DFT results

[r2SCAN+rVV10] ordered CaTe0.25Se0.75 (R3m): Debye mean of the sound speeds = 1.22 km/s, highest sound speed in any direction = 4.01 km/s, lowest sound speed in any direction = 0.63 km/s, acoustic impedance of a polycrystal = 10.7 MRayl, least lattice thermal conductivity at 300 K by Cahill's model = 0.28 W/(m K)
[HSE] Cu1 In1 Se4 Zn2 (I-42m): lattice thermal conductivity along a at 300 K by the Boltzmann equation in HSE06 = 7.77 W/(m K), lattice thermal conductivity along b at 300 K by the Boltzmann equation in HSE06 = 7.77 W/(m K), lattice thermal conductivity along c at 300 K by the Boltzmann equation in HSE06 = 8.06 W/(m K), free path beyond which half of the heat is carried at 300 K by the Boltzmann equation in HSE06 = 117.5 nm, mean lattice thermal conductivity with one isotope of each element at 300 K by the Boltzmann equation in HSE06 = 7.96 W/(m K), share of the heat-carrying phonons' scattering that is by four-phonon collisions at 300 K by the Boltzmann equation in HSE06 = 14.1 %
[r²SCAN] In5 Pt2 Sc4 (P2/m): density = 8.05 g/cm³, energy above competing phases = 23 meV/atom, cohesive energy = 4.39 eV/atom, states at Fermi level = 0.52 per eV per atom
[r2SCAN, for the best-conducting or the mean polarisation] Ba4 Ga1 O1 (P21/m) (remark: above a zero of ε1 at 0.18 eV that is too damped to count): energy of the lowest plasmon for the best-conducting or the mean polarisation = 5.20 eV
[r²SCAN] Ca1 O6 Sr2 W1 (110) surface (Pmmn) (remark: perhaps lowered by a distortion): surface energy = 0.9 J/m²
[r2SCAN+rVV10] Hf1 S5 Se1 Zr1 (Pm): density = 4.96 g/cm³, energy above competing phases = 10 meV/atom, cohesive energy = 5.23 eV/atom
[r²SCAN] Mn3 Pt7 (C2/m): bulk modulus = 211 GPa
[r²SCAN] O6 Pd1 Sr1 Te1 (P312): electronic permittivity by r2SCAN = 4.36
[HSE] Ga2 Se1 Si1 (I-42d): theoretical least direct gap = 1.78 eV, theoretical band gap with spin-orbit coupling = 1.65 eV, density = 4.38 g/cm³, energy above competing phases = 43 meV/atom
[Boltzmann equation in PET-OMat, on a structure that the potential relaxed and DFT didn't] Ga1 Ge1 Li1 O4 (Imma), temperature: 300: share of the lattice thermal conductivity that is tunnelling between modes at 300 K by the Boltzmann equation in a learned potential = 4.00 %, share of the heat-carrying phonons' scattering that is by four-phonon collisions at 300 K by the Boltzmann equation in a learned potential = 3.0 %, free path beyond which half of the heat is carried at 300 K by the Boltzmann equation in a learned potential = 63.2 nm, lattice thermal conductivity along a at 300 K by the Boltzmann equation in a learned potential = 13.11 W/(m K), lattice thermal conductivity along b at 300 K by the Boltzmann equation in a learned potential = 11.75 W/(m K), lattice thermal conductivity along c at 300 K by the Boltzmann equation in a learned potential = 12.86 W/(m K)
[r²SCAN] Ba5 Sb3 (P63/mcm): highest vibration at Γ, without the longitudinal shift = 120 cm⁻¹, lowest optical vibration = -8 cm⁻¹
[r2SCAN+rVV10] Hg3BeSe4 (P-43m), (210) surface: surface energy = 0.4 J/m²